First-principles data

reduced-density amorphous InGaZnO4 (ρ = 5.24 g cm⁻³), O atom (bonded to 2 In and 1 Ga at 1.86 to 2.16 Å), defect-free, quenched sample 7 by r2SCAN meta-GGA (remark: such values missed their lab check; a learned potential made the glass) -> C_Q (e²qQ/h) of ¹⁷O 5.71 MHz, electric-field-gradient (EFG) asymmetry η 0.22